First-principles data

Na3BeH5 (space group I4/mcm) by r2SCAN, harmonic -> lowest Γ-point optical phonon frequency (r2SCAN, negative if imaginary) 66 cm-1, maximum Γ-point phonon frequency ω_max (r²SCAN, no non-analytic term correction) 1715 cm-1, lowest cell-doubling phonon frequency (r2SCAN, negative if imaginary) -137 cm-1, frequency of the leading phonon instability in r²SCAN (negative, 0 if no mode is unstable) -137 cm-1, upper limit of the r2SCAN phonon spectrum 1748 cm-1